First-principles data

Within r²SCAN, Si (space group Fd-3m) (under [100] uniaxial tensile stress) is found to have a volume change (at 30% tensile strain) of 16.0 % and a volume change (at 32.5% tensile strain) of 13.7 %.

Within r²SCAN, C (space group Fd-3m) (one-dimensional strain normal to (110), laterally clamped) is found to have a volume change (at 1.2% tensile strain) of 1.2 %, a volume change (at 3% tensile strain) of 3.0 %, a volume change (at 6% tensile strain) of 6.0 %, a volume change (at 9% tensile strain) of 9.0 %, a volume change (at 12% tensile strain) of 12.0 % and a volume change (at 15% tensile strain) of 15.0 %.

GaAs (space group F-43m) (under [110] uniaxial tensile stress) was studied in r²SCAN, where its volume change (at 30% tensile strain) equals 8.5 % and its volume change (at 32.5% tensile strain) equals 7.0 %.

Within r²SCAN, AlN (space group P63mc) (wurtzite, uniaxial tension along [2-1-10], all other stress components relaxed) is found to have a volume change (at 15% tensile strain) of 4.4 %, a volume change (at 16.5% tensile strain) of 3.8 %, a volume change (at 17% tensile strain) of 3.4 %, a volume change (at 17.5% tensile strain) of 3.0 % and a volume change (at 17.8% tensile strain) of 2.2 %.

TaN (space group P-6m2) (WC structure, (0001) biaxial tension, equal in-plane strains, zero out-of-plane normal stress) was studied in r²SCAN (remark: past the first instability in r2SCAN), where its volume change (at 16% biaxial strain) equals 29.9 %, its volume change (at 18% biaxial strain) equals 34.0 %, its volume change (at 20% biaxial strain) equals 38.2 %, its volume change (at 22% biaxial strain) equals 42.4 %, its volume change (at 24% biaxial strain) equals 46.7 % and its volume change (at 26% biaxial strain) equals 50.9 %.

Within r²SCAN, Cu (space group Fm-3m) (stretched equally in all directions within (100), thickness unconstrained) is found to have a volume change (at 0.8% biaxial strain) of 0.4 %, a volume change (at 2% biaxial strain) of 1.0 %, a volume change (at 4% biaxial strain) of 1.6 %, a volume change (at 5% biaxial strain) of 1.7 %, a volume change (at 6% biaxial strain) of 1.8 % and a volume change (at 8% biaxial strain) of 1.5 %.

Within r²SCAN, Ir (space group Fm-3m) (in tension along [110], other stresses relaxed) is found to have a volume change (at 1% tensile strain) of 0.5 %, a volume change (at 2.5% tensile strain) of 1.3 %, a volume change (at 5% tensile strain) of 2.6 % and a volume change (at 7.5% tensile strain) of 3.6 %.

Within r²SCAN, W (space group Im-3m) ((110)[001] shear loading, all other σij = 0) is found to have a volume change (at 21% shear strain) of 2.2 %, a volume change (at 24.5% shear strain) of 2.9 %, a volume change (at 28% shear strain) of 3.7 %, a volume change (at 31.5% shear strain) of 4.4 %, a volume change (at 35% shear strain) of 5.2 % and a volume change (at 38.5% shear strain) of 5.9 %.

Within r²SCAN, Al (space group Fm-3m) (under [100] uniaxial tensile stress) is found to have a volume change (at 15% tensile strain) of 8.2 % and a volume change (at 17.5% tensile strain) of 9.8 %.